Calculated properties

We ran PBEsol on Al2PAs (R3m) and found that its single-crystal elastic constant C13 is 42.47 GPa, its single-crystal elastic constant C33 is 152.8 GPa, its single-crystal elastic constant C44 is 37.23 GPa, its Hill-averaged Poisson ratio is 0.274, its estimated Vickers hardness (empirical correlation) is 6.384 GPa and its longitudinal acoustic velocity (polycrystalline average) is 6.660 km s⁻¹. We ran PBEsol on ordered Mg0.25Zn0.75O (11-20) (No. 156) (4.9 Å thick) and found that its γ_surf is 1.2 J m-2. We ran PBEsol on the (110) surface of Co (Fm-3m) (4.9 Å film) and found that its γ_surf is 2.9 J m-2. Experiment gives Co (Fm-3m) a mean surface energy of 2.282 J/m² (high temperature, near melting point). When NbSn2 (010) (No. 70) (4.9 Å thick) is calculated with PBE (remark: doubtful: it includes the strain energy of another functional's geometry), the γ_surf is 1.0 J m-2. We ran PBE+D3(BJ) on ordered In0.75Ga0.25Se (No. 6) and found that its V/N is 28 Å^3/atom. We ran PBE on B4PN3 (No. 215) and found that its V/N is 7 Å^3/atom. We ran PBEsol on Ba2TiSnO6 (No. 225) and found that its Γ-point frequency of the computational cell's topmost phonon branch is 750.9 cm^-1. When NiAgIn3 (No. 156) is calculated with r2SCAN+rVV10, the electronic density of states near the Fermi level (within about 0.2 eV) is 0.257 states/eV per atom. We ran PBE+D3(BJ) on InAlPSb (P3m1) (remark: doubtful: it includes the strain energy of another functional's geometry) and found that its E_form is -0.1 eV atom⁻¹. We ran PET-OMAD-S (machine-learned potential) on InGa5As2P4 (No. 1) and found that its modulus of rigidity (Hill average) is 38.69 GPa, its E_Hill is 98.04 GPa, its Γ-point frequency of the computational cell's topmost phonon branch is 366.8 cm^-1, its formation energy referenced to the Cmc21 phases of Ga3AsP2 and In3AsP2 is 6.147 meV per atom, its Hill-averaged Poisson ratio is 0.267 and its estimated Vickers hardness (empirical correlation) is 5.841 GPa. When the (110) surface of half-Heusler TaFeSb (F-43m) (18.9 Å film) is calculated with PBEsol (remark: doubtful), the electron work function is 4.3 eV. We ran r²SCAN on a neutral niobium vacancy (VNb) (site 1 of 2) in Nb3Ag (No. 10) (in the niobium-rich limit, using a cell of 32 atoms) and found that its ΔE_f is 2.2 eV.